{"formula": "copper oxide (Cu2O3)", "sg": "Cmmm", "xc": "HSE06", "maximum absolute site-projected moment within Cu spheres [μB]": 1.04, "maximum absolute site-projected moment within O spheres [μB]": 0.35}
{"formula": "K4Cu3O6", "sg": "C2/m", "xc": "HSE06", "maximum absolute site-projected moment within Cu spheres [μB]": 0.42}
{"formula": "rubidium potassium iron chloride (RbKFe2Cl8)", "sg": "C2/m", "xc": "HSE06", "maximum absolute site-projected moment within Fe spheres [μB]": 3.94, "maximum absolute site-projected moment within Cl spheres [μB]": 0.14}
{"formula": "indium aluminum vanadium chloride (InAlVCl6)", "sg": "P-31c", "xc": "HSE06", "maximum absolute site-projected moment within V spheres [μB]": 2.48}